Computed values

ωB97M-V//ωB97X-D3(BJ) run on gaseous CoCp(PMe3)⁻, anion of: (cyclopentadienyl)(trimethylphosphine)cobalt (remark: more diffuse functions might bind the anion more; the ion is at best metastable) finished: spin multiplicity of the ground state = 2
ωB97M-V//ωB97X-D3(BJ) run on gaseous Mo(EtCp)2 finished: ground-state spin multiplicity = 3
ωB97M-V//ωB97X-D3(BJ) run on gaseous NbH(CO)4 finished: ground-state spin multiplicity = 1
ωB97M-V//ωB97X-D3(BJ) run on gaseous W(CH3O)3Cl2 finished: ground-state spin multiplicity = 2
ωB97M-V//ωB97X-D3(BJ) run on gaseous CoF(iPr-amd)⁻, anion of: (N,N'-diisopropylacetamidinato)fluorocobalt finished: spin multiplicity of the ground state = 3
ωB97M-V//ωB97X-D3(BJ) run on gaseous MnCp(CO)2(CNMe)⁺, cation of: dicarbonyl(cyclopentadienyl)(methyl isocyanide)manganese finished: spin multiplicity of the ground state = 2
ωB97M-V//ωB97X-D3(BJ) run on gaseous PtF5I finished: ground-state spin multiplicity = 3
ωB97M-V//ωB97X-D3(BJ) run on gaseous W(OSiH3)Cl4 finished: ground-state spin multiplicity = 2